Ti2RuZn (#123) by DFT (r2SCAN) -> atomic volume 15 Å3/atom
LiNbFeGe (#216) by DFT (r2SCAN) -> atomic volume 13 Å3/atom
K6AgF12 (R-3) by DFT (r2SCAN) -> atomic volume 19 Å3/atom
LuAu4 (#87) by DFT (r2SCAN) -> atomic volume 19 Å3/atom
CsSrPuCl6 (#163) by r2SCAN+U -> atomic volume 39 Å3/atom
BaLa2Co3O9 (Cm) by r2SCAN+U -> atomic volume 12 Å3/atom
Ti2InGa (#123) by DFT (r2SCAN) -> atomic volume 17 Å3/atom
La6RuIr2Pd (#146) by DFT (r2SCAN) -> atomic volume 30 Å3/atom
ZrPoO (#129) by r2SCAN+rVV10 -> atomic volume 21 Å3/atom
ScNb2Ga4 (#139) by DFT (r2SCAN) -> atomic volume 17 Å3/atom
Hf2VRh (#123) by DFT (r2SCAN) -> atomic volume 18 Å3/atom
Fe2TaGa (Fm-3m) by DFT (r2SCAN) -> atomic volume 13 Å3/atom
LaPdGa11 (#12) by DFT (r2SCAN) -> atomic volume 18 Å3/atom
BaGe2O2N2 (#60) by DFT (r2SCAN) -> atomic volume 15 Å3/atom
Li2TiVO4 (#10) by r2SCAN+U -> atomic volume 9 Å3/atom
PbAs2O6 (#193) by DFT (r2SCAN) -> atomic volume 13 Å3/atom